Simulation summary

[HSE06] niobium tribromide (Pmmn): calculated bandgap energy = 0.95 eV
[r2SCAN] SnHgNa2S4 (P-1): cell volume per atom = 22.1 Å3/atom
[r2SCAN] Cs2CuS2 (I4/mmm): cell volume per atom = 39.6 Å3/atom
[r2SCAN] BaNi12B6 (R-3m): formation energy per atom = -0.32 eV/atom
[PBE] Sc3LaO6 (P6_3/m): formation energy per atom = -3.45 eV/atom
[r2SCAN+U] Co2Na5F12 (P1) (remark: the magnetic order is undecided): highest magnetic moment on any atom = 3.13 Bohr magnetons, magnetisation μ_0M = 0.15 T, energy gain of the FM state over the most stable alternative spin configuration = -1 meV per magnetic atom
[r2SCAN] Cs2Cd3Pb (P63/mmc): ρ = 6.27 g/cm³, energy relative to competing phases = 117 meV/atom, electronic density of states at the Fermi level N(E_F) = 0.52 per eV per atom
[r2SCAN] cubic tricobalt tetraselenide: formation energy per atom = -0.34 eV/atom; vs lab value: Co0.75Se (alloy, γ): formation enthalpy = -54.5 kJ/mol (298.15 K, recalculated from 700 K with estimated heat capacity, electrochemical cell EMF)